Mg₃AgIn₁₂ (P4/mmm)
functional: r2SCAN
maximum ρλ over the transport axes: 11.2 ×10⁻¹⁶ Ω m²

CaMnCuAs₂ (I4̄m2)
functional: r2SCAN
Ca atomic magnetic moment μ(Ca): 0.05 Bohr magnetons
Mn atomic magnetic moment μ(Mn): 3.77 Bohr magnetons
As atomic magnetic moment μ(As): -0.07 Bohr magnetons

TiTa2AlC2 (P63/mmc)
functional: r2SCAN
maximum ρλ over the transport axes: 47.3 ×10⁻¹⁶ Ω m²

PdCuSn (I4mm)
functional: r2SCAN
interband contribution to ε2 at 3 eV: 9.3
interband contribution to ε2 at 5 eV: 8.2

Mn(HSO4)2·H2O (P21/c)
functional: HSE06
size of the largest magnetic moment inside any manganese atomic sphere: 4.30 Bohr magnetons

Rb₃NbF₈ (P6₃mc)
functional: r2SCAN
⟨q_Bader⟩(Rb): 0.92 e
⟨q_Bader⟩(Nb): 3.15 e
⟨q_Bader⟩(F): -0.74 e

C₁₀H₁₀F₂O₄S₂ (P1̄)
functional: r2SCAN+rVV10
n-type DOS effective mass: 3.9 m_0
effective density of states in the conduction band at 300 K: 2e+20 cm^-3
splitting between the lowest and second-lowest conduction bands: 0.06 eV
hole mass: 15 m_0
density of states effective mass of holes: 11 m_0
effective valence band density of states (300 K): 8.8e+20 cm^-3

NaCu(SO₄)₂ (C2/m)
functional: r2SCAN shifted to the HSE06 gap
n (λ = 589 nm, E at 29° to c): 2.73
refractive index at 589 nm in a direction 31° from the b axis: 3.31
refractive index at 589 nm for light polarized at 41° to a: 3.58

Sc₄Rh₅Ga (P4/mmm)
functional: r2SCAN
absorption cross section per particle volume (C_abs/V) for a small sphere immersed in water, 400 to 700 nm: 20 μm²/μm³
absorption cross section per particle volume (C_abs/V) for a small sphere immersed in water, 700 to 1350 nm: 6.1 μm²/μm³

Ca₂PtGa₂ (C2/m)
functional: r2SCAN
real part of the relative permittivity at 633 nm: -2.6
optical dielectric constant (imaginary part, 633 nm): 14

Ir₂NiGe (Fmmm)
functional: r2SCAN
shortest Ni–Ge bond length: 2.42 angstrom
shortest Ir–Ge bond length: 2.52 angstrom

VRhPdAu (P4mm)
functional: r2SCAN
number of electrons in occupied 5d states per Au atom: 9.7
centre of gravity of the occupied Au 5d states with respect to the Fermi energy: -4.33 eV

Li₂BaThBr₈ (P2/m)
functional: r2SCAN+rVV10
occupied Br 4p band center relative to the valence band maximum: -1.29 eV

RbAuF₆ (R3̄m)
functional: r2SCAN
ab-plane effective electron mass: 5.7 m_0
electron effective mass along the c axis: 3.8 m_0

LaHo₃S₆ (P2₁/m)
functional: r2SCAN
number of electrons in occupied 5d states per La atom: 1.7
number of electrons in occupied 4f states per La atom: 0.2
occupied La 4f band center relative to the valence band maximum: -1.68 eV
number of electrons in occupied 5d states per Ho atom: 1.8
number of electrons in occupied 3p states per S atom: 4.7
occupied S 3p band center relative to the valence band maximum: -2.17 eV

CsTl₂CuCl₅ (I4/mcm)
functional: HSE06
theoretical band gap: 1.03 eV

NaLaCoWO6 (P21)
functional: r2SCAN+U
number of electrons in occupied 5d states per La atom: 1.1
occupied La 5d band center relative to the valence band maximum: -3.32 eV
number of electrons in occupied 4f states per La atom: 0.2
occupied La 4f band center relative to the valence band maximum: -2.27 eV
number of electrons in occupied 3d states per Co atom: 7.1
occupied Co 3d band center relative to the valence band maximum: -2.51 eV

CaMg₂Al (Cmcm)
functional: r2SCAN
stiffness coefficient c44: 21.1 GPa
stiffness coefficient c55: 45.7 GPa
stiffness coefficient c66: 28.9 GPa

Ac₄AlTe₃ (Pm3̄m)
functional: r2SCAN+rVV10
interband contribution to ε2 at 0.5 eV: 43
interband contribution to ε2 at 0.75 eV: 27
interband contribution to ε2 at 1 eV: 24
interband contribution to ε2 at 1.25 eV: 13
interband contribution to ε2 at 1.5 eV: 8.6
interband contribution to ε2 at 2 eV: 7.5

NaY₂BiO₆ (R3)
functional: r2SCAN
energy separation between the two highest valence bands: 0.01 eV

Cu₂AlBSe₄ (I4̄)
functional: r2SCAN
effective mass of holes in the a–b plane: 1.0 m_0
mh* along c: 0.69 m_0

RbGdCuTe₃ (Cmcm)
functional: r2SCAN+rVV10
centre of gravity of the occupied Cu 3d states with respect to the Fermi energy: -2.17 eV
number of electrons in occupied 5s states per Te atom: 1.8
centre of gravity of the occupied Te 5s states with respect to the Fermi energy: -10.32 eV
number of electrons in occupied 5p states per Te atom: 4.7
centre of gravity of the occupied Te 5p states with respect to the Fermi energy: -1.81 eV

CuMn₂Se₂S₂ (F4̄3m)
functional: r2SCAN
shortest Cu–S bond length: 2.32 angstrom
shortest Cu–Se bond length: 2.33 angstrom
shortest Mn–S bond length: 2.42 angstrom

C₁₂H₁₀Ho₂O₁₆ (P1̄)
functional: r2SCAN+rVV10
mean Ho Bader volume: 12.5 Å3
mean H Bader volume: 2.6 Å3
mean C Bader volume: 7.5 Å3
mean O Bader volume: 15.1 Å3